DFT results

crystal & case & method & remark & result \\
\hline
gaseous TaMe4 & name: tetramethyltantalum & ωB97M-V without VV10//ωB97X-D3(BJ) & a structure keeps a stray imaginary mode & molecular dipole moment 0.00 D \\
gaseous SbMe2(OH) & - & PBE0-D3(BJ) & - & dipole moment μ 1.26 D; E(HOMO) -6.73 eV; calculated energy difference between the LUMO and the HOMO 6.02 eV; ZPVE 224.3 kJ/mol; standard molar entropy S°_m(298 K) 359 J/(mol K); harmonic frequency of the strongest IR band 914 1/cm \\
gaseous CH3CH(CH3)NCHCHNC(CH2)CH3 & - & PBE0-D3(BJ) & - & permanent dipole moment 0.69 D; HOMO energy (E$_{HOMO}$) -6.80 eV; calculated ε$_{LUMO}$ − ε$_{HOMO}$ 5.03 eV; zero-point vibrational energy 546.2 kJ/mol; S° at 298 K 445 J/(mol K) \\
gaseous MoCl5(NHtBu) & name: (tert-butylamido)pentachloromolybdenum & ωB97M-V without VV10//ωB97X-D3(BJ) & - & molecular dipole moment 5.59 D \\
sulfur–lutetium neutral-atom pair in isolation & lowest electronic state found, positive if the Lu end is positive & scalar-relativistic r2SCAN & - & μ at 0.6 Å separation 2.69 D; μ at 0.7 Å separation 2.74 D; μ at 0.8 Å separation 2.67 D; μ at 0.9 Å separation 1.01 D; μ at 1 Å separation 1.44 D; μ at 1.1 Å separation 1.52 D \\
gaseous ScBr3 & - & PBE0-D3(BJ) & - & dipole moment μ 0.02 D; E(HOMO) -8.53 eV; calculated energy difference between the LUMO and the HOMO 5.31 eV; ZPVE 7.0 kJ/mol; standard molar entropy S°_m(298 K) 358 J/(mol K); harmonic frequency of the strongest IR band 387 1/cm \\
gaseous CoH(CO) & name: carbonylhydridocobalt & ωB97M-V without VV10//ωB97X-D3(BJ) & - & molecular dipole moment 2.44 D \\
gaseous MgCp2(NMe3) & - & PBE0-D3(BJ) & - & dipole moment μ 4.65 D; E(HOMO) -5.64 eV; calculated energy difference between the LUMO and the HOMO 5.21 eV; ZPVE 762.8 kJ/mol; standard molar entropy S°_m(298 K) 524 J/(mol K); harmonic frequency of the strongest IR band 783 1/cm \\
gaseous ZrCp(OH)3 & name: (cyclopentadienyl)trihydroxozirconium & ωB97M-V without VV10//ωB97X-D3(BJ) & - & molecular dipole moment 2.49 D \\
gaseous YCp2(CF3) & - & PBE0-D3(BJ) & - & dipole moment μ 2.95 D; E(HOMO) -6.94 eV; calculated energy difference between the LUMO and the HOMO 5.57 eV; ZPVE 471.4 kJ/mol; standard molar entropy S°_m(298 K) 517 J/(mol K); harmonic frequency of the strongest IR band 802 1/cm \\
gaseous BeBr2 & - & PBE0-D3(BJ) & - & dipole moment μ 0.00 D; E(HOMO) -8.83 eV; calculated energy difference between the LUMO and the HOMO 8.04 eV; ZPVE 9.9 kJ/mol; standard molar entropy S°_m(298 K) 275 J/(mol K); harmonic frequency of the strongest IR band 1006 1/cm \\
gaseous Ti(nBu)Cl3 & - & PBE0-D3(BJ) & - & dipole moment μ 2.34 D; E(HOMO) -8.13 eV; calculated energy difference between the LUMO and the HOMO 5.21 eV; ZPVE 328.2 kJ/mol; standard molar entropy S°_m(298 K) 465 J/(mol K); harmonic frequency of the strongest IR band 504 1/cm \\